Simulation summary

| formula | symmetry | case | functional | result |
|---|---|---|---|---|
| monoclinic AlGaO3 | - | temperature: 300 | DFT-r2SCAN | maximum directional lattice thermal conductivity at 300 K from the Boltzmann transport equation with r2SCAN 37.10 W/(m K); Tr(κL)/3 of the isotopically pure material at 300 K (BTE, r2SCAN functional) 26.85 W/(m K); four-phonon contribution to the total scattering rate of heat-carrying phonons at 300 K (BTE, r2SCAN) 3.0 %; MFP below which phonons contribute 50% of κ_lat at 300 K (r²SCAN, BTE) 74.0 nm; κph,a (300 K, r2SCAN BTE) 19.23 W/(m K); r2SCAN lattice thermal conductivity κL in the b direction at 300 K from the phonon Boltzmann equation 37.10 W/(m K) |
| SnZn2GeAs4 | I-4 | - | DFT-r2SCAN | maximum directional lattice thermal conductivity at 300 K from the Boltzmann transport equation with r2SCAN 16.24 W/(m K); relative increase in r²SCAN κ_lat at T = 300 K on removing phonon-isotope scattering 2.5 % |
| Bi2In2Na2Sb5As | Pmn21 | - | DFT-r2SCAN | maximum directional lattice thermal conductivity at 300 K from the Boltzmann transport equation with r2SCAN 1.44 W/(m K) |
| CdGa2SnP4 | Pc | - | r2SCAN+rVV10 | maximum directional lattice thermal conductivity at 300 K from the Boltzmann transport equation with r2SCAN 25.46 W/(m K) |